First-principles data

* quartz (SiO2) in P3_221, Pt interstitial, charge -1, spin 1/2, about C1 symmetry, nucleus: O with 2 Si at 1.61 to 1.72 Å, 2.84 Å from the atom with the most spin: hybrid DFT (HSE06) (remark: this charge is never the stable one) principal ¹⁷O hyperfine value (smallest in size) -14.6 MHz, principal ¹⁷O hyperfine value (middle in size) -14.8 MHz, principal ¹⁷O hyperfine value (largest in size) -38.2 MHz, core-polarization part of the isotropic ¹⁷O hyperfine coupling 6.15 MHz